DFT results

Crystal; Space group; System; Functional; Result
tetragonal Al4Pd4Ca3; I-42m; neutral aluminum-on-palladium antisite defect, periodic cell with 33 atoms; rev-vdW-DF2; density of states within about 0.4 eV of the Fermi energy 0.443 states/eV per atom
monoclinic Co3Zr2Si4; P2_1/c; -; HSE06 hybrid DFT; density of states within about 0.4 eV of the Fermi energy 0.347 states/eV per atom
Heusler AlRu2Nb; -; bismuth substitutional on niobium, 25% Bi doping; r2SCAN meta-GGA; density of states within about 0.4 eV of the Fermi energy 0.099 states/eV per atom
orthorhombic Rh5Mo3; Amm2; neutral rhodium vacancy (site 2 of 3), periodic cell with 32 atoms; HSE06 hybrid DFT; density of states within about 0.4 eV of the Fermi energy 0.609 states/eV per atom
rhombohedral Al2Cu3Ag2; R3m; -; r2SCAN meta-GGA; density of states within about 0.4 eV of the Fermi energy 0.295 states/eV per atom
orthorhombic Pt3PdGe2; Pmc2_1; neutral palladium-on-germanium antisite defect (next to 4 Pd and 5 Pt), periodic cell with 24 atoms; MS0; density of states within about 0.4 eV of the Fermi energy 0.441 states/eV per atom
tetragonal Ag4HfMg5; P4/mmm; -; BEEF-vdW; density of states within about 0.4 eV of the Fermi energy 0.451 states/eV per atom
rhombohedral InAu2Sr; R-3m; lead substitutional on indium, on 1 of 8 sublattice sites; r²SCAN-L; density of states within about 0.4 eV of the Fermi energy 0.468 states/eV per atom
tetragonal ZnAu2Pt; P4mm; mercury substitutional on zinc, on 1 of 8 sublattice sites; r2SCAN meta-GGA; density of states within about 0.4 eV of the Fermi energy 0.292 states/eV per atom
rhombohedral Fe3VTa2; R-3m; zirconium substitutional on vanadium, on 1 of 4 sublattice sites; SOGGA; "density of states within about 0.4 eV of the Fermi energy 1.212 states/eV per atom; spin polarization near E_F -11.12 %; total magnetization of the cell 14.92 μB; largest on-site spin moment 1.427 μB"
tetragonal Cr3B2; P4/mbm; neutral boron vacancy, periodic cell with 30 atoms; HISS; density of states within about 0.4 eV of the Fermi energy 0.371 states/eV per atom
cubic CoMoNb2; Fm-3m; zirconium substitutional on niobium, on 1 of 16 sublattice sites; DFT (PBEsol); "density of states within about 0.4 eV of the Fermi energy 0.813 states/eV per atom; spin polarization near E_F 19.40 %; total magnetization of the cell 7.511 μB; largest on-site spin moment 0.982 μB"
trigonal Ni2Pd5Co3; P3m1; rhodium substitutional on cobalt (site 2 of 3), 16.7% Rh doping; HSE12; "density of states within about 0.4 eV of the Fermi energy 0.380 states/eV per atom; spin polarization near E_F -41.08 %; total magnetization of the cell 17.45 μB; largest on-site spin moment 2.352 μB"
AgAl; Fd-3m; Ge substituting for Al, 1 in 16; rMS-RPBEl; density of states within about 0.4 eV of the Fermi energy 0.335 states/eV per atom
TiW6; R-3m; neutral Ti vacancy, 28-atom cell; HSE06 hybrid DFT; density of states within about 0.4 eV of the Fermi energy 0.446 states/eV per atom
monoclinic Co2Lu4Mg3; P2/m; -; DFT (PBEsol); density of states within about 0.4 eV of the Fermi energy 0.857 states/eV per atom